[PBEsol on HSE06 geometries] monoclinic ZrO2 in P21/c, pair made of a silicon dopant on a zirconium site and a silicon dopant on a zirconium site (Si_Zr–Si_Zr), charge +1, spin 1/2, about C1 symmetry, nucleus: Zr with 7 O at 2.04 to 2.37 Å, 2.16 Å from the atom with the most spin (remark: the isotropic part is numerically unsure by about 3 MHz; the isotropic part lacks core polarization): isotropic ⁹¹Zr hyperfine coupling a = 7.54 MHz
[DD-PBE0 on HSE06 geometries] HfZrO4 in Pc, pair made of an aluminum dopant on a hafnium site and an yttrium dopant on a zirconium site (Al_Hf–Y_Zr), polar orthorhombic phase, Hf and Zr in alternate (001) planes, charge -1, spin 1/2, about C1 symmetry, nucleus: Zr with 7 O at 2.00 to 2.31 Å, 3.2 Å from the atom with the most spin (remark: this charge is never the stable one; the isotropic part is numerically unsure by about 3 MHz; the isotropic part lacks core polarization): isotropic ⁹¹Zr hyperfine coupling a = 1.53 MHz